First-principles data

At the r²SCAN level, BaPb2HgF8 (space group Pmmm) shows an EFG asymmetry parameter η at the Pb site of 0.55.